We ran r2SCAN-D4//ωB97X-D3(BJ) on the reaction SbH3(g) + e⁻ → SbH2⁺(g) + H(g) + 2e⁻ (remark: not checked against measurements) and found that its thermochemical threshold energy at 0 K is 11.60 eV.
We ran transition-state theory on r2SCAN+rVV10 on (dimethylamino)trimethylsilane adsorbed on amorphous InGaZnO4 with 6.9 OH per 100 Å² of surface (1.16 nm² cell, gas at 10 Pa) (remark: not checked against measurements; one patch of a glass that a learned potential made; the slab has a lower form) and found that its log10 of the equilibrium fractional coverage by the intact molecule, ignoring reactions (250 °C) is -6.0.
When gaseous Ti(hmds)(OMe)3 (hmds: bis(trimethylsilyl)amido) is calculated with PBE0-D3(BJ), the dipole moment is 1.13 D, the HOMO energy is -6.88 eV, the computed HOMO-LUMO gap is 6.03 eV, the zero-point energy is 930.1 kJ/mol, the standard entropy at 298 K is 760 J/(mol K) and the harmonic wavenumber of the strongest infrared band is 885 cm-1.
When H interstitial migration in Os (space group #194) (no tunneling, in the slowest direction, within the (001) plane) is calculated with PBEsol + harmonic transition-state theory on rescaled r2SCAN geometries and vibrations (remark: the same calculation in r2SCAN missed its lab check on activation energies), the log10 of the diffusivity in m²/s (100 °C) is -17.9, the log10 of the diffusivity in m²/s (400 °C) is -12.6, the log10 of the diffusivity in m²/s (800 °C) is -10.2, the activation energy of diffusion (Arrhenius slope at 400 °C) is 0.87 eV and the log10 of the diffusion prefactor D0 in m²/s (400 °C) is -6.1.
We ran HISS on interstitial hydrogen in amorphous indium gallium zinc oxide (In:Ga:Zn = 1:4:1) (remark: a learned potential made the glass; not checked against measurements; leaves out levels buried in the valence band; some of its traps are shallow in r2SCAN, and may ionise in a larger cell) and found that its standard deviation over sites of the filled Kohn-Sham defect level (charge -1, as a hydroxyl beside two trapped electrons) is 0.45 eV.
We ran HISS on an H2O impurity (one molecule, intact or as two OH) in amorphous 1:1:2 In-Ga-Zn oxide (at a site beside a void where it rests at charge 0 as two hydroxyls, with O bonded to Ga at 1.88 Å, In at 2.18 Å, and O bonded to Zn at 1.99 Å, Ga at 2.06 Å, Zn at 2.09 Å, Fermi level at the conduction band minimum, against water vapour) (remark: a learned potential made the glass; not checked against measurements, and a related check on crystals missed; without dispersion; one site in one model) and found that its formation energy (charge 0) is -0.61 eV.
When the 180° DW on (100) in tetragonal PbTiO3 (held at its room-temperature lattice) is calculated with LDA on r2SCAN+rVV10 geometries (remark: not checked against measurements; may not be converged with the cell's length), the barrier for the whole wall to move one step is 106.6 mJ/m².
We ran HSE06 on r2SCAN geometries on an O atom (bonded to 4 In at 2.08 to 2.43 Å) in amorphous oxide of In and Zn in the atomic ratio 5:1 (defect-free, quenched sample 2) (remark: such values missed their lab check; a learned potential made the glass) and found that its quadrupole coupling C_Q of ¹⁷O is 2.40 MHz.
When the SO2/Si(100) adsorption system, bare p(2×2) substrate with buckled dimers (coverage 0.85 per nm², intact) is calculated with r2SCAN+rVV10, the net Bader charge on the adsorbate is -1.62 e and the vacuum level shift on adsorption is 0.15 eV.
When an In atom (bonded to 6 O; 3.45 Å from the defect) at interstitial H (charge -1; as a hydroxyl; nearest metals Zn at 2.3 Å, Zn at 2.5 Å, In at 2.6 Å, In at 2.6 Å and In at 2.9 Å) in amorphous phase of In-Ga-Zn-O with 3:1:2 cation stoichiometry is calculated with r2SCAN (remark: not checked against measurements; a learned potential made the glass; it may ionize in a larger cell; metals trap two of the electrons, and in HSE06 such forms are almost never as stable as charge +1; without the cell's charged background, about 0.2 eV higher per unit of positive charge; with the core hole its sign may differ), the initial-state In 1s binding-energy shift (relative to its element's mean in the defect-free film) is -0.10 eV and the initial-state In 1s binding-energy shift (relative to the same atom without the defect) is 0.24 eV.
When wurtzite AlN:La with 16.7% cation substitution and La columns running along the c axis (stress-free, Al40La8N48 cell) is calculated with r2SCAN (remark: the same calculation in r2SCAN+rVV10 missed its lab check), the optical permittivity perpendicular to c is 5.10 and the optical permittivity along c is 5.05.
When a surface Ru atom (bonded to 9 Ru, and to As of the adsorbate; 0.1 Å above the adsorbate-free surface's top heavy atom) beside intact adsorbed AsH3 on bare Ru(0001) (coverage 0.99 per nm²) is calculated with r2SCAN+rVV10 (remark: at best metastable, as a reacted form is lower), the shortest bond length Ru-Ru is 2.63 Å, the longest bond length Ru-Ru is 2.72 Å and the bond length Ru-As (to the adsorbate) is 2.42 Å.
We ran rev-vdW-DF2 on the reaction IrO(EtCp)* → IrO* + (EtCp)* on Ir(211) (remark: this method missed its lab check; no saddle, as the path falls straight to the products) and found that its energy of the proposed path's top above the adsorbed reactant is 0.11 eV.
When O vacancy with 2 added H atoms near the amorphous SiO2/amorphous InGaZnO4 interface (2.2 Å into the amorphous InGaZnO4 from interface 1) is calculated with r2SCAN (remark: one site in one model; a metastable level in HSE06; the glass itself may hold the carrier; the passivant doesn't stay bonded at the defect; includes a wider rearrangement of the stack; the same calculation in HSE06 missed its lab check), the transition level above valence band of amorphous InGaZnO4 (+3/+2) is 0.91 eV.
When the gas-phase dissociative electron attachment e⁻ + InMeBr → InBr⁻ + CH3 is calculated with ωB97M-V//ωB97X-D3(BJ) (remark: not checked against measurements), the thermochemical threshold energy at 0 K is 0.10 eV.
We ran HSE06 ΔSCF on r2SCAN geometries on a Ga atom (neighbours O at 1.82, 1.89, 1.94 and 2.19 Å; H at 1.68 Å; nearest metal Zn at 3.03 Å; 1.68 Å from the defect) at an O vacancy holding one H (charge -1; as H on metal; the missing O was bonded to 2 In and 1 Ga; nearest metals Ga at 1.7 Å, In at 2.1 Å, Zn at 2.7 Å, In at 3.4 Å and Zn at 3.5 Å) in amorphous In-Ga-Zn oxide (In:Ga:Zn = 4:2:3) (remark: not checked against measurements; a learned potential made the glass; it may ionize in a larger cell; metals trap two of the electrons, and in HSE06 such forms are almost never as stable as charge +1; includes a lasting rearrangement of the glass; without the cell's charged background, about 0.2 eV higher per unit of positive charge) and found that its core-level Ga 2p binding-energy shift (relative to its element's mean in the defect-free film) is 0.10 eV.